Simulation summary

[r2SCAN] Ta2PdAl3 in P63/mmc: density = 9.88 g/cm³, energy above competing phases = -49 meV/atom, cohesive energy = 5.71 eV/atom, states at Fermi level = 0.29 per eV per atom
[r²SCAN+U] barium nickel tetrafluoride in Cmc21: density = 5.16 g/cm³, energy above competing phases = 2 meV/atom
[r2SCAN] BaPt in P63/mmc: density = 9.05 g/cm³, energy above competing phases = -43 meV/atom, cohesive energy = 4.75 eV/atom, states at Fermi level = 0.25 per eV per atom
[HSE06] barium bismuth tantalate in Fmm2: density = 8.74 g/cm³, energy above competing phases = 9 meV/atom
[PBEsol] Y2Zr2N3 in R-3m: density = 6.39 g/cm³, energy above competing phases = 59 meV/atom, states at Fermi level = 0.53 per eV per atom
[r2SCAN] Pb2HfZrO6 in Cm: density = 8.94 g/cm³, energy above competing phases = 31 meV/atom, cohesive energy = 6.20 eV/atom
[r2SCAN] NaBa3O in P63/mmc: density = 3.58 g/cm³, energy above competing phases = 92 meV/atom, cohesive energy = 3.06 eV/atom, states at Fermi level = 0.89 per eV per atom
[r²SCAN+rVV10] CdInSbSe in R3m: density = 5.60 g/cm³, energy above competing phases = 36 meV/atom, cohesive energy = 2.78 eV/atom